orthorhombic VAlO₄ (Cmcm, No. 63) | HSE | calculated band gap 4.75 eV
hexagonal Hf₄AlN₃ (P6₃/mmc, No. 194) | r²SCAN | root-mean-square Fermi velocity 4.61 10⁵ m/s
cubic ScCs₃I₆ (Fm3̄m, No. 225) | r2SCAN+rVV10 | net magnetic moment 0.00 μB/atom
rhombohedral Hf₂AsS₂ (R3̄m, No. 166) | r²SCAN | spin polarisation of the current, negative for the minority spin 0.0 % | mean plasma frequency within the layers 4.29 eV
orthorhombic Na₃PO₄ (Pnma, No. 62) | a learned potential, harmonic, on a structure that the potential relaxed and DFT didn't | lowest optical phonon at Γ (negative if imaginary) by a learned potential 63 cm⁻¹ | highest phonon at Γ without the LO shift by a learned potential 1109 cm⁻¹ | lowest phonon among the waves that double the cell (negative if imaginary) by a learned potential 48 cm⁻¹ | most imaginary phonon (negative, or 0 if there is none) by a learned potential 0 cm⁻¹ | top of the phonon spectrum by a learned potential 1134 cm⁻¹ | mean phonon frequency by a learned potential 392 cm⁻¹
monoclinic Re₂Gd₂B₂C (C2/m, No. 12) | r²SCAN | volume 15.5 Å³/atom
TmPt2Al (P63/mmc), element: Al | r2SCAN, with a core hole | mean Al 2p3/2 binding energy with a core hole 72.47 eV | range of the Al 2p3/2 binding energies over the sites 0.00 eV
tetragonal BiIn (P4/nmm, No. 129) | linear response in PBEsol | electron-phonon coupling λ 0.39
NaLa2O2(PO4) (C2) | r2SCAN+rVV10 | density 4.75 g/cm³ | cohesive energy 6.18 eV/atom
BeB2C2 (Pmm2) | time-dependent LDA | main peak of electron energy loss by TDDFT 24.5 eV
hexagonal Al₂K₂As₂O₇ (P6₃mc, No. 186) | HSE | calculated least direct gap 5.83 eV
hexagonal InAgSr₆N₂ (P6̄m2, No. 187) | r²SCAN | root-mean-square Fermi velocity 2.41 10⁵ m/s
monoclinic GaBiO₃ (Cm, No. 8) | r²SCAN | static dielectric constant 36.7
BeWN2 (P63mc) | HSE | calculated least direct gap 2.02 eV
trigonal Pt₂AcBaSb₂ (P3̄m1, No. 164) | r²SCAN | phonon-limited resistivity at 300 K 28.4 μΩ cm
antifluorite K₂S | r2SCAN+rVV10 with independent particles and HSE06's gap, at 589 nm | birefringence at 589 nm, if that lies below the direct gap 0.000 | refractive index at 589 nm, if that lies below the direct gap 1.82